reaction NbBr2(g) + e⁻ → NbBr(g) + Br⁻(g) by B2GP-PLYP-D3(BJ)//ωB97X-D3(BJ) (remark: not checked against measurements) -> 0 K thermochemical limit for the reaction 1.22 eV
gas-phase ion-pair formation e⁻ + SiH2(nPr) → SiH2⁻ + nPr⁺ (rearranged) + e⁻ by r2SCAN-D4//ωB97X-D3(BJ) (remark: not checked against measurements) -> 0 K thermochemical limit for the reaction 8.61 eV
electron-induced loss of a singly charged oxygen cation from gas-phase CoOI leaving neutral CoI and 2 free electrons by CCSD(T)//ωB97X-D3(BJ) (remark: not checked against measurements) -> 0 K thermochemical limit for the reaction 17.91 eV
gas-phase electron-impact dissociative ionization e + SnF4(NH3) → SnF3(NH3)⁺ + F + 2e by B2GP-PLYP-D3(BJ)//ωB97X-D3(BJ) (remark: not checked against measurements) -> 0 K thermochemical limit for the reaction 12.51 eV
gas-phase dissociative electron attachment e⁻ + SnHMe3 → SnMe3⁻ + H by B2GP-PLYP-D3(BJ)//ωB97X-D3(BJ) (remark: not checked against measurements) -> 0 K thermochemical limit for the reaction 1.60 eV
gas-phase dissociative electron attachment e⁻ + InMe(tBu) → InMe⁻ + tBu by B2GP-PLYP-D3(BJ)//ωB97X-D3(BJ) (remark: not checked against measurements) -> 0 K thermochemical limit for the reaction 0.54 eV
gas-phase reaction e + SiH(OH)2 → OH⁺ + SiH(OH) + 2e by ωB97M-V//ωB97X-D3(BJ) (remark: not checked against measurements) -> 0 K thermochemical limit for the reaction 16.77 eV
O⁻ formation from gaseous NbO2Cl by electron-induced ion-pair dissociation, leaving NbOCl⁺ by CCSD(T)//ωB97X-D3(BJ) (remark: not checked against measurements; some of this molecule's thresholds have a large triples correction) -> 0 K thermochemical limit for the reaction 13.32 eV
dissociative electron capture by Sb(OH)3 in the gas phase giving Sb(OH)2 + OH⁻ by CCSD(T)//ωB97X-D3(BJ) (remark: not checked against measurements) -> 0 K thermochemical limit for the reaction 2.14 eV
gas-phase dissociative electron attachment e⁻ + SiEt3Cl → SiEt2Cl + C2H5⁻ by ωB97M-V//ωB97X-D3(BJ) (remark: not checked against measurements) -> 0 K thermochemical limit for the reaction 4.11 eV
the gas-phase dissociative electron attachment e⁻ + IrF(CO) → Ir(CO)⁻ + F by B2GP-PLYP-D3(BJ)//ωB97X-D3(BJ) (remark: not checked against measurements; includes a large, rough spin-orbit shift) -> 0 K thermochemical limit for the reaction 2.54 eV
gas-phase electron-impact dissociative ionization e + TiHF3 → TiF3⁺ + H + 2e by PBE0-D3(BJ)//ωB97X-D3(BJ) (remark: not checked against measurements) -> 0 K thermochemical limit for the reaction 11.63 eV
gas-phase dissociative ionization e⁻ + TaMeCl4 → TaMeCl3⁺ + Cl + 2 e⁻ by PBE0-D3(BJ)//ωB97X-D3(BJ) (remark: not checked against measurements) -> 0 K thermochemical limit for the reaction 10.63 eV
electron-induced loss of a singly charged hydrogen cation from gas-phase C2H5 leaving neutral CH3CH and 2 free electrons, parent molecule: ethyl radical by CCSD(T)//ωB97X-D3(BJ) (remark: not checked against measurements; a ground state's spin is unsure) -> 0 K thermochemical limit for the reaction 18.18 eV
gas-phase dissociative ionization e⁻ + tmeda → (CH3)2NCH2CH2N(CH2)CH3 + H⁺ + 2 e⁻, parent molecule: tetramethylethylenediamine by ωB97M-V//ωB97X-D3(BJ) -> 0 K thermochemical limit for the reaction 17.30 eV
the gas-phase dissociative electron attachment e⁻ + TaCl(NH2) → TaCl⁻ + NH2 by CCSD(T)//ωB97X-D3(BJ) (remark: not checked against measurements; a ground state's spin is unsure) -> 0 K thermochemical limit for the reaction 3.41 eV